Sc2Hf2Pd9Pt3 [No. 12] was studied in r2SCAN-L (remark: doubtful: it includes the strain energy of another functional's geometry), where its energy relative to the I4/mmm order equals 0.361 meV/atom.
Within HSE, Ta2NbW5 [No. 42] (remark: doubtful: it includes the strain energy of another functional's geometry) is found to have an energy relative to the I4/mmm order of 8.474 meV/atom.
Within HSE, Sc4CSeS2 [No. 66] (remark: doubtful: it includes the strain energy of another functional's geometry) is found to have an energy relative to the I4/mmm order of 11.13 meV/atom.
Mg2Sc2Pd3Pt9 [No. 42] was studied in optB88-vdW (remark: doubtful: it includes the strain energy of another functional's geometry), where its energy relative to the I4/mmm order equals -0.119 meV/atom.